Simulation summary

formula & space group & system & functional & remark & result \\
\hline
SiHCl$_3$ on the AlN(0001) surface with 3/4 ML NH$_2$ and 1/4 ML NH$_3$ on the top Al atoms & - & coverage 1.00 per nm², intact & rev-vdW-DF2//r2SCAN+rVV10 & not checked against measurements; the slab has an unscreened polarization field & adsorption energy (negative if bound) -0.34 eV \\
FCC Au grain boundary (Σ17, symmetric tilt, rotation axis [1$\bar{1}$0], boundary plane (223)) & - & - & r²SCAN & not checked against measurements & work of separation W$_{sep}$ to relaxed, clean crystal surfaces 1.62 J/m^2; Griffith work of fracture of the perfect crystal on the boundary planes 1.90 J/m^2 \\
OH-covered amorphous HfO$_2$ (6.7 nm⁻²) at a HF coverage of 6.7 nm⁻² & - & 1.20 nm² cell & r2SCAN+rVV10 & a rebuilt layer, which a real surface needn't reach; from a provisional projection; one patch of a glass that a learned potential made & pre-modification mean ICOHP of the back bonds to Hf that survive, at surface O that becomes bonded to 1 added H -4.55 eV; final-state average ICOHP of the unbroken back bonds to Hf of surface O atoms having 1 added H neighbors -3.15 eV \\
indium gallium zinc oxide (InGaZnO$_4$) & P2/m & complex of a substitutional Mg impurity at the Zn site and a native O interstitial (Mg$_{Zn}$–O$_{i}$), Ga and Zn ordered in rows, charge +2, atom: Mg with 6 O at 1.92 to 2.39 Å, part of the defect & r2SCAN ΔSCF & such values missed their lab check, which had only other elements; the frozen core may make Mg's shifts 10 to 20% too large & Mg 2p binding energy minus that of magnesium substituting for zinc in charge state 0 1.04 eV; Mg 2p initial-state CLS vs. Mg_Zn (q = 0) 1.07 eV; final-state component of the Mg 2p CLS (vs. Mg_Zn with q = 0) -0.03 eV \\
4-atom Ag cluster on Ru(0001), with a full layer of H in fcc hollows & - & unreacted with the surface & RPBE & the same calculation in r2SCAN+rVV10 missed its lab check & energy of the heaped or upright form less the flat-lying form -0.53 eV \\
beta-trisilicon tetranitride & - & complex of a substitutional O impurity at the N site and a substitutional P impurity at the Si site (ON–PSi), charge -1, spin 1/2, on the N site with 3 Si at a mean 1.73 Å, about C1 symmetry, nucleus: P with 2 N at 1.74 to 1.76 Å, part of the defect and with the most spin & HSE & this charge is never the stable one; the isotropic part lacks core polarization & weakest principal phosphorus-31 hyperfine coupling 50.3 MHz; ³¹P hyperfine parameter A$_{yy}$ (principal value of intermediate magnitude) 77.8 MHz; strongest principal phosphorus-31 hyperfine coupling 852 MHz \\
thermal ALD process for Mo$_3$Si with Mo(PF$_3$)$_6$ as the first precursor and Si$_3$H$_8$ as the second reactant on Si-terminated Mo$_3$Si(110) & - & doses: 10 Pa for 2 s then 100 Pa for 10 s, with 5 s purges & a mean-field microkinetic model on r2SCAN+rVV10//rev-vdW-DF2 (worse than guessing on published processes) & this model missed its lab check; no growth of Mo3Si; that may be false, as this functional puts deposition too far uphill & net growth per cycle (GPC) of Mo at 100 °C 0.00 atoms/nm²; net growth per cycle (GPC) of Si at 100 °C 0.00 atoms/nm²; net growth per cycle (GPC) of Mo at 200 °C 0.00 atoms/nm²; net growth per cycle (GPC) of Si at 200 °C 0.00 atoms/nm²; net growth per cycle (GPC) of Mo at 300 °C 0.00 atoms/nm²; net growth per cycle (GPC) of Si at 300 °C 0.00 atoms/nm² \\
the gas-phase reaction In(NEt2)3 + H2O → In(NEt2)2(OH) + HNEt2 & - & - & PBE0-D3(BJ) & not checked against measurements & enthalpy of reaction at 298 K -23.2 kJ mol⁻¹; ΔS of reaction at T = 298 K and p = 1 bar 43 J/(mol K) \\
clean Mo(110) surface & - & surface Mo atom (bonded to 10 Mo, and to S of the adsorbate; level with the adsorbate-free surface's top heavy atom) beside intact adsorbed thiophene, coverage 0.89 per nm² & r2SCAN+rVV10 & at best metastable, as a reacted form is lower & shortest Mo–Mo bond 2.68 Å; length of the longest molybdenum–molybdenum bond 3.21 Å; Mo–S bond length to the adsorbate 2.46 Å \\
reactant-complex minimum on the gas-phase potential energy surface for the oxidative addition Co(CO)$_2$(NO) + CH$_3$OH → CoH(CH$_3$O)(CO)$_2$(NO) & - & singlet & r2SCAN-D4//ωB97X-D3(BJ) & not checked against measurements; spin-contaminated & H(298 K) − ΣH(free reactants, 298 K) -68.2 kJ mol⁻¹ \\
monoclinic (P21/c) HfO2 with Ba on 3.12% of the cation sites and compensating vacancies on 1.56% of the O sites & - & clamped to the polar phase's (111) plane at +3% biaxial strain, in its own lowest orientation, one quasi-random Hf31BaO63 cell & r2SCAN+rVV10 & - & volume per cation 33.90 Å^3; in-plane film stress, averaged over the two in-plane directions (tensile > 0) 0.4 GPa \\
amorphous SiO2 & - & reaction Si-O + HBr → Si-Br + H-O of one molecule with one Si-O bond, at one 1.6 Å bond picked as typical, with the attacked Si bonded to 4 O, and the leaving O to 2 Si at an angle of 165° to the bond & transition-state theory on r2SCAN+rVV10 & not checked against measurements; a learned potential made the glass; the attacked bond doesn't fully break; no tunnelling or back reaction & common logarithm of the preexponential factor A in s⁻¹ (T = 900 °C, zero-point contribution included) 11.7 \\
isolated neutral Ge–Ir diatomic system & - & lowest electronic state found, positive if the Ir end is positive & scalar-relativistic r2SCAN & - & dipole moment at R = 1.4 Å -0.97 D; dipole moment at R = 1.5 Å -0.55 D; dipole moment at R = 1.6 Å -0.15 D; dipole moment at R = 1.8 Å -0.14 D; dipole moment at R = 2 Å -0.34 D \\
B-doped W(100) (one substitutional dopant, site 4.6 Å below the surface) & - & B relaxes off the site & BEEF-vdW on rescaled rev-vdW-DF2 geometries & the same calculation in rev-vdW-DF2 missed its lab check on pure metals & substitution energy of B for W (B referenced to gas-phase BH$_3$ minus 3/2 H$_2$, W to solid W) 2.18 eV \\
an O vacancy near the interface of SiO2 on Si(110) & - & 4.7 Å into the amorphous SiO2 from interface 2, at a site bonded to 2 Si & HSE & one site in one model; one charge is only metastable; this method missed its lab check & (+2/0) charge transition level above the Si VBM -0.95 eV; trap depth below the Si conduction band, +2/0 transition 2.08 eV; E$_t$ − E$_v$ (+2/0), a-SiO$_2$ 2.64 eV; trap depth below the conduction band of amorphous SiO$_2$, +2/0 transition 4.83 eV; (+1/0) charge transition level above the Si VBM -2.49 eV; trap depth below the Si conduction band, +1/0 transition 3.62 eV \\
T-phase (P42/nmc) ZrO$_2$ (101) film with 6 layers of metal ions and vacuum on both sides & - & indexed on a 3.6 × 3.6 × 5.2 Å cell, bare, doped with 1 Ti for Zr per 45 Å² cell, dopants in the second cation layer & r2SCAN on r2SCAN+rVV10 geometries & the same calculation in r2SCAN+rVV10 missed its lab check & energy of Ti segregation from the film's central layers (negative if exothermic) -0.117 eV per Ti \\
otherwise H-covered Si(001)-2×1 & - & band of the rock of SiH2 bonded to Cl and Sn (one mode per cell) at the reacting site after the step SiH2Cl2(g) → SiH2Cl* + Cl* (at the two atoms of one dimer (bare Si and bare Sn)), 2.4 nm² cell & rev-vdW-DF2 & not checked against measurements; the product may have lower forms & out-of-plane IR intensity per cell 0.1 km/mol \\
the reaction AlH2(Me-amd)* → AlH(Me-amd)* + H* on Al/Co-terminated CoAl(110) & - & Me-amd: N,N'-dimethylacetamidinate & harmonic transition-state theory on rev-vdW-DF2 & this method missed its lab check on barriers & log10 of the reverse rate constant in s⁻¹ at 300 °C, per site at unit coverages 11.9; log10 of the probability of reaction per surface impingement from the gas at 300 °C 0.0 \\
*CH$_3$CH$_2$OH → *CH$_2$CH$_2$OH + *H over Rh(111) & - & - & optB88-vdW//rev-vdW-DF2 & not checked against measurements & ΔE$_{rxn}$ (species adsorbed separately) 0.05 eV \\
one Na atom on unsupported perfect graphene & - & - & HSE06+rVV10 on r2SCAN+rVV10 geometries & not checked against measurements & out-of-plane migration barrier through the layer from the landing site 13.88 eV \\
reaction (Cp)* → CHCHCHCHCH* on Al-terminated θ-CuAl2(001) & - & - & harmonic transition-state theory on RPBE//rev-vdW-DF2 & - & log₁₀ of the forward rate constant k$_f$ (s⁻¹) at 200 °C -4.0; log₁₀ of the forward rate constant k$_f$ (s⁻¹) at 300 °C -1.2; log₁₀ of the forward rate constant k$_f$ (s⁻¹) at 400 °C 0.8; log10 of the reverse rate constant in s⁻¹ at 300 °C 2.2 \\
polar orthorhombic (Pca21) ZrO$_2$ with Y on 12.5% of the cation sites and Ta on 12.5% of the cation sites & - & stress-free, one quasi-random Zr24Y4Ta4O64 cell & LDA & - & mean static relative permittivity at constant strain 25.2; static relative permittivity ε$_r$ along the long axis a at constant strain 21.8; constant-strain static dielectric constant, b-axis component 27.7; static dielectric constant along the polar c axis at fixed strain 26.2 \\
vacancy on an O site in a stack of m-ZrO$_2$(010) with TiN(001) electrodes on both sides & - & 4.3 Å from the electrode's outer plane at interface 2, in the monoclinic ZrO2, at a site bonded to 3 Zr, 9.2×10¹³ per cm² & r²SCAN & one site in one model; includes a wider rearrangement of the stack; only its sign was checked against measurements & electron Schottky barrier shift (positive if the effective work function rises) 0.09 eV \\
a-VSi$_2$ & - & melt-quenched & GGA-PBEsol & not fully relaxed; a learned potential made the glass & d$_{min}$(V–V) 2.40 Å; shortest d(V–Si) 2.28 Å; d$_{min}$(Si–Si) 2.30 Å \\
wurtzite gallium mononitride & - & substitutional Cr impurity at the Ga site (CrGa), charge 0, spin 3/2, about C1 symmetry, nucleus: Ga with 4 N at 1.95 to 1.96 Å, 3.2 Å from the atom with the most spin, mean of 2 alike & HSE & the isotropic part lacks core polarization & A$_{iso}$(⁶⁹Ga) 22.6 MHz; dipolar hyperfine coupling T(⁶⁹Ga) (A∥ = A$_{iso}$ + 2T) 1.30 MHz \\
tetragonal tin(II) oxide & - & Cr interstitial (Cr$_{i}$) & HSE & - & closest chromium–oxygen distance, charge state +1 1.95 Å; closest chromium–oxygen distance, charge state 0 1.96 Å \\
copper (Cu) & Fm$\bar{3}$m & Zr_Cu-N_i pair, 108-site supercell, 4.11 Å apart, sharing 1 host neighbour, N beside 6 Cu & RPBE on rescaled r2SCAN geometries & not checked against measurements; may not be converged with the k-mesh & E$_b$ (positive if bound) 0.027 eV \\
gaseous Ru(dmbd) & - & name: (2,3-dimethylbutadiene)ruthenium & binary-encounter-Bethe (BEB) theory on Hartree-Fock orbitals with an ωB97M-V threshold & not checked against measurements; Hartree-Fock's electronic state may differ from DFT's & electron collisional ionisation rate coefficient in a Maxwellian plasma with kT_e = 2 eV 2.9e-15 m³/s; electron collisional ionisation rate coefficient in a Maxwellian plasma with kT_e = 3 eV 1.3e-14 m³/s; electron collisional ionisation rate coefficient in a Maxwellian plasma with kT_e = 5 eV 5.3e-14 m³/s; electron collisional ionisation rate coefficient in a Maxwellian plasma with kT_e = 10 eV 2.1e-13 m³/s \\
amorphous Ga2O3 & - & Ga atom (neighbours O at 1.87, 1.89, 1.89, 1.91 and 2.16 Å; nearest metal Ga at 2.80 Å; 4.59 Å from the defect) at an O vacancy (charge +1; the missing O was bonded to 3 Ga; nearest metals Ga at 1.7 Å, Ga at 2.3 Å, Ga at 3.1 Å, Ga at 3.3 Å and Ga at 3.6 Å) & LAK on r2SCAN geometries & a learned potential made the glass; this form is never the stable one in HSE06 & atomic s spin population ρ$_s$ in the PAW sphere 0.002 electrons; n$_p$↑ − n$_p$↓ within the atomic PAW sphere 0.002 electrons; net spin of d character in the atom's projector augmented-wave sphere 0.001 electrons \\
wurtzite-type GaN with magnesium substituted on 16.7% and silicon on 16.7% of the cation sites & - & (0001) film at +2% biaxial strain, one quasi-random Ga32Mg8Si8N48 cell & GGA-PBEsol & the same calculation in r2SCAN+rVV10 missed its lab check & ε$_∞$ perpendicular to c 5.63; ε∞ (E ∥ c) 5.71 \\
SiH$_3$SiH adsorbed on the Co/Si-terminated CoSi$_2$(110) surface & - & - & optB88-vdW//rev-vdW-DF2 & the same calculation in rev-vdW-DF2 missed its lab check; some starts fell apart, so it may be short-lived & formation energy referenced to gas-phase SiH$_4$ and H$_2$ -1.44 eV \\
one N-for-Si substitution 2.5 Å deep in tetragonal WSi$_2$(112) with Si termination & - & N relaxes off the site & r2SCAN+rVV10 on rescaled rev-vdW-DF2 geometries & the same calculation in rev-vdW-DF2 missed its lab check on pure metals; metastable, as a structure with a displaced host atom lies lower & substitution energy of N for Si (N referenced to gas-phase NH$_3$ minus 3/2 H$_2$, Si to solid Si) 3.07 eV; segregation energy ΔE$_{seg}$ referenced to a like site 4.4 Å beneath the surface (negative values favour this site) -1.23 eV \\